{"compound": "ScSb3Se6", "space_group": "R-3m", "system": "ordering with R3m symmetry, 0% of pairs unlike", "method": "r2SCAN-L", "remark": "doubtful: it includes the strain energy of another functional's geometry", "energy relative to the R3m order with 17% unlike pairs [meV/atom]": 2.088}